Simulation summary

Gold at the silicon position ($\mathrm{Au_{Si}}$) in 4H-carborundum (P6$_{3}$mc) (4H polytype, charge +1, spin 1, on the hexagonal site of Si, about Cs symmetry, nucleus: Si with 4 C at 1.86 to 1.88 Å, 1.86 Å from the atom with the most spin, mean of 2 alike) was studied in PBEsol on HSE06 geometries (remark: the ground state is unsure), where its net spin on the atom (in its Voronoi cell) equals 0.012 electrons.
Within HSE06 hybrid DFT, the sulfur-copper pair ($\mathrm{S_{O}}$–$\mathrm{Cu_{i}}$) in monoclinic hafnium(IV) oxide (P2$_{1}$/c) (charge 0, spin 1/2, on the O site with 3 Hf at a mean 2.08 Å, about C1 symmetry, nucleus: Cu with 2 O at 1.98 to 2.31 Å, 1 S at 2.20 Å and 4 Hf at 2.65 to 2.84 Å, part of the defect and with the most spin) (remark: this charge is never the stable one) is found to have a net spin on the atom (in its Voronoi cell) of 0.275 electrons, a net s spin on the atom (in its PAW sphere) of 0.078 electrons, a net p spin on the atom (in its PAW sphere) of 0.033 electrons and a net d spin on the atom (in its PAW sphere) of -0.002 electrons.
Ga on Zr's site next to Ta on Zr's site in monoclinic ZrO2 (P21/c) (charge -1, spin 1/2, about C1 symmetry, nucleus: Ta with 7 O at 2.02 to 2.22 Å, part of the defect and with the most spin) was studied in r2SCAN on HSE06 geometries, where its net spin on the atom (in its Voronoi cell) equals 0.551 electrons.